[DD-PBE0 on HSE06 geometries] wurtzite AlN in P63mc, Ca on Al's site next to Mg on Al's site, charge +1, spin 3/2, about Cs symmetry, nucleus: N with 2 Al at 1.86 to 1.87 Å, 1 Mg at 2.11 Å and 1 Ca at 2.20 Å, with the most spin (remark: a state with opposed spins is lower; the ground state is unsure): a_iso(¹⁴N) = 6.06 MHz, ¹⁴N dipolar HFCC A_dip (A∥ = A_iso + 2A_dip) = 11.7 MHz, ¹⁴N nuclear quadrupole coupling constant = 5.81 MHz, Voronoi spin population of the atom = 0.767 electrons
[HISS] Ge, S_Ge–Bi_Ge pair, total magnetization (μB): 1 for q = 0, 0 for q = -1 (remark: it has rearranged away from the named sites; one charge is never the lowest (negative U); this method missed its lab check): E(0/−1) - E_VBM = 0.93 eV, E_CBM - E(0/−1) = 0.13 eV
[HISS] substitutional F at the O site in a-InGaZnO with In:Ga:Zn = 2:1:3, site: O, original bonds: O–Zn 1.88 Å, O–Zn 1.92 Å, O–In 2.04 Å (remark: a learned potential made the glass; not checked against measurements; one site in one model; one of its charges may have a lower form; includes a lasting rearrangement of the glass): E_CBM - E(+1/−1) = -0.54 eV
[PBEsol on rescaled r2SCAN geometries] Nb3Al in Pm-3n (remark: not checked against measurements): bulk Sharvin conductance per unit area in the [111] direction at 300 K = 1.00 ×10¹⁵ S/m²
[HSE06] interstitial nitrogen near the interface of SiO2 on Si3N4, site in a-SiO2 at 1.7 Å from interface no. 1, coordinated by 3 Si in the +1 state and by 2 Si in the -3 state (remark: one site in one model; includes a wider rearrangement of the stack; the defect moves or rebonds away from this site; not converged with the cell's size; its depth differs with its charge; this method missed its lab check; includes rebonding): mass-weighted distortion ΔQ (-1/-3) = 12.9 amu^½ Å
[LAK on r2SCAN geometries] amorphous In-Ga-Zn-O (In:Ga:Zn = 4:2:3), O atom (neighbours Ga at 1.84 Å (which has 3 O), In at 2.17 Å (6 O), In at 2.19 Å (6 O), Zn at 2.49 Å (5 O); 2.72 Å from the defect) at an O vacancy holding one H (charge 0; as H on metal; the missing O was bonded to 1 In, 1 Ga and 2 Zn; nearest metals Zn at 1.8 Å, Ga at 1.9 Å, Zn at 2.1 Å, In at 2.6 Å and Zn at 3.3 Å) (remark: a learned potential made the glass; it may ionize in a larger cell; this form is never the stable one in HSE06): local s spin magnetization inside the PAW sphere = 0.008 electrons, p-orbital spin population in the atom's PAW sphere = 0.040 electrons
[r2SCAN+rVV10 + harmonic transition-state theory] Hf3≡O• dangling bond near the a-HfO2/1L WS2 interface, 1.8 Å into the amorphous HfO2 from interface 1, total charge 0, reaction: O-H + H′2 → O-H′ + HH′ (remark: one path at one site in one model; an end point may not be fully relaxed; more than one step, with one saddle converged; the path dips below its end; only H's modes are counted; no tunnelling; not checked against measurements): hydrogen/deuterium rate ratio of the back reaction at 125 °C = 3.0, hydrogen/deuterium rate ratio of the back reaction at 400 °C = 2.5
[HSE06 ΔSCF on r2SCAN+rVV10 geometries] a-HfO2 with OH coverage of 6.7 nm⁻², C atom (in C4H12HfN2; bonded to 3 H and N; one of 4 alike) of the adsorbed product of the step O-H* + O-Hf(NMe2)3* → (O)2Hf(NMe2)2* + HNMe2 (earlier: Hf(NMe2)4 binds at O-H and loses NMe2 as HNMe2), areal coverage of 0.84 per square nanometer (remark: not checked against measurements; one small patch, and a learned potential made the glass; the product may have lower forms): C 1s binding-energy shift relative to gas-phase Hf(NMe2)4 (C bonded to 3 H and N), averaged over 8 atoms of this kind = -1.27 eV
[HSE06 on r2SCAN geometries] amorphous In-Ga-Zn-O (In:Ga:Zn = 2:3:1), O atom (bonded to 2 In and 2 Zn; 2.51 Å from the defect) at an O vacancy holding one H (charge +1; as H on metal; the missing O was bonded to 2 Ga and 1 Zn; nearest metals Ga at 1.7 Å, Ga at 1.7 Å, Zn at 2.6 Å, Ga at 3.5 Å and Zn at 3.5 Å) (remark: such values missed their lab check; a learned potential made the glass; includes a lasting rearrangement of the glass): ¹⁷O quadrupolar coupling constant C_Q = 2.51 MHz
[DD-PBE0 on HSE06 geometries] monoclinic ZrO2 in P2_1/c, V_O–Nb_Zr pair, charge +2, spin 1/2, on the O site with 3 Zr at a mean 2.09 Å, about C1 symmetry, nucleus: Zr with 6 O at 2.04 to 2.24 Å, 3.57 Å from the atom with the most spin (remark: hardly checked against measurements for such a metal; the isotropic part is numerically unsure by about 3 MHz; the isotropic part lacks core polarization): a_iso(⁹¹Zr) = 8.40 MHz
[r2SCAN+rVV10] a shorted capacitor of wurtzite AlN (0001) between Ru(0001) electrodes, 8 cation planes thick, hcp Ru strained to fit the film, abrupt single-domain model, with 1 N added for each outermost cation at its top interface, polarized away from the top interface, at the interface that the polarization points toward (remark: not checked against measurements): 2D density of Al(film)···Ru(electrode) close contacts = 24.0 per nm², shortest Al(film)–Ru(electrode) distance = 2.62 angstrom, mean contact distance d(Al_film–Ru_electrode) = 2.85 angstrom
[DD-RSH-CAM] Bi3SbTe6 in R-3m, H on Te's site, an ordered alloy, on the 6c site with 3 Bi neighbours at a mean 3.07 Å (remark: this charge state isn't settled): shortest H–Bi bond length, q = +1 = 1.91 angstrom, magnitude of the H displacement from its lattice site for defect charge +1 = 1.21 angstrom, shortest H–Bi bond length, q = -3 = 1.84 angstrom, magnitude of the H displacement from its lattice site for defect charge -3 = 1.52 angstrom
[HSE06] an O vacancy with added H near the interface of SiO2 on Si(001), 0.5 Å into the amorphous SiO2 from interface 1 (remark: one site in one model; the passivant doesn't stay bonded at the defect; its rebonding leaves an atom further out short of a bond; not checked against measurements): binding energy of H relative to a free H atom (positive if bound), charge state +2 before and after binding = 1.26 eV
[PBEsol ΔSCF on r2SCAN+rVV10 geometries] Ru(0001), with a quarter layer of O in hcp hollows (2×2), N atom (bonded to H, C and Si; donating an H bond to O; one of 2 alike) of intact adsorbed SiH2(NHtBu)2, coverage 0.57 per nm² (remark: its lab check passed, but had no case like this; at best metastable, as a reacted form is lower): EB(N 1s) (EF = 0, calibrated to one experimental line) = 397.86 eV
[r2SCAN+rVV10] Al2SiO5 glass, reaction Al-O + HBr → Al-Br + H-O of one molecule with one Al-O bond, at a typical 1.81 Å bond making Al–O–Al angles of 110° and 115°, target Al bonded to 4 O, leaving O to 3 Al (remark: a learned potential made the glass; the attacked bond doesn't fully break; the search may have missed a lower form): calculated band gap Eg of the simulation cell (Γ point, product) = 4.42 eV
[RPBE ΔSCF on r2SCAN+rVV10 geometries] bare CoSi2(111), ending in a Si-Co-Si trilayer, I atom (bonded to Hf, and to Co and Si of the surface; one of 2 alike) of intact adsorbed HfI4, coverage 0.91 per nm² (remark: its lab check passed, but had no case like this; at best metastable, as a reacted form is lower): EB(I 3d5/2) (EF = 0, calibrated to one experimental line) = 619.84 eV